First-principles data

1. a-HfO2 (6.7 OH/nm²), HfCl4 adsorbed on a full inhibitor layer of octylphosphonic acid (bound by OctPO3H2 + OH* → PC8H17O3* + H* + H2O; 5.0 per nm²), less one molecule per cell,, 1.19 nm² supercell: HSE06-D3(BJ)//r2SCAN+rVV10 (remark: not checked against measurements; includes a rearrangement of the surface; one patch of a glass that a learned potential made; the reference layer relaxed to a lower form) energy change on adsorption of the intact molecule (negative if bound) -1.76 eV
2. clean Ru(0001) surface, reaction [C2H5S]* + Hf(NMe2)4 → NMe2* + [C2H5S]Hf(NMe2)3 (Hf(NMe2)4 = tetrakis(dimethylamido)hafnium) at a full inhibitor layer of diethyl disulfide (bound by Et2S2 → 2 C2H5S*; 2.5 per nm²), at a gas pressure of 10 Pa, in a 1.57 nm² simulation cell: transition-state theory on rev-vdW-DF2//r2SCAN+rVV10 (remark: not checked against measurements; from a constrained structure, not a true saddle; the separated products may be too high; with estimated vibrations) log10(r_net / s⁻¹) per site at 150 °C, competing reactions neglected -23.0, log10(r_net / s⁻¹) per site at 250 °C, competing reactions neglected -19.9, log10(r_net / s⁻¹) per site at 350 °C, competing reactions neglected -17.8
3. TiN (100), bare, reaction [C4H9S]* + CCTBA → [C4H9S]Co2(CO)5(C6H10)* + CO (CCTBA = dicobalt hexacarbonyl tert-butylacetylene) at a full inhibitor layer of butanethiol (bound by BuSH → C4H9S* + ½ H2; 5.6 per nm²), less one molecule per cell,, at a gas pressure of 10 Pa, in a 1.78 nm² simulation cell: transition-state theory on optB88-vdW//r2SCAN+rVV10 (remark: not checked against measurements; a structure isn't fully relaxed; from a constrained structure, not a true saddle; its electronic state is in doubt; the final products' energy is unknown; the reference layer relaxed to a lower form; with estimated vibrations) log10(r_net / s⁻¹) per site at 150 °C, competing reactions neglected -47.2, log10(r_net / s⁻¹) per site at 250 °C, competing reactions neglected -38.6, log10(r_net / s⁻¹) per site at 350 °C, competing reactions neglected -32.7
4. amorphous SiO2 with 4.1 OH per nm² plus the O-WCl4* groups left by O-H* + WCl5 → O-WCl4* + HCl, reaction WCl4* + H2 → WHCl3* + HCl, at a gas pressure of 10 Pa, in a 1.45 nm² simulation cell: transition-state theory on r2SCAN+rVV10 (remark: not checked against measurements; one patch of a glass that a learned potential made; the precursor's own reaction is doubtful; the saddle may be that of another motion; the slab has a lower form) log10(r_net / s⁻¹) per site at 150 °C, competing reactions neglected -9.4, log10(r_net / s⁻¹) per site at 250 °C, competing reactions neglected -6.6, log10(r_net / s⁻¹) per site at 350 °C, competing reactions neglected -4.7, log10(r_net / s⁻¹) per site at 450 °C, competing reactions neglected -3.4
5. clean W(110) surface, reaction WF6 → WF5* + F* at a full inhibitor layer of aniline (bound by aniline → C6H6N* + ½ H2; 2.7 per nm²), 1.48 nm² supercell: rev-vdW-DF2//r2SCAN+rVV10 (remark: not checked against measurements; the inhibitors move aside, over an unknown barrier; the top may be a constrained point on the way into the layer) transition-state energy relative to the separated reactants -0.54 eV, inhibitor-induced shift in transition-state energy (inhibited minus uninhibited surface, each at its best site) 1.04 eV